Formula, Space group, Case, Functional, Remark, ²⁷Al nuclear quadrupole coupling constant (NQCC) [MHz], Voronoi spin population of the atom [electrons]
wurtzite AlN, P63mc, "C on N's site next to C on N's site, charge +1, spin 1/2, about Cs symmetry, nucleus: Al with 3 N at 1.89 Å and 2 C at 1.94 to 2.30 Å, 1.94 Å from the atom with the most spin", r2SCAN on HSE06 geometries, this charge is never the stable one, 3.00, 0.006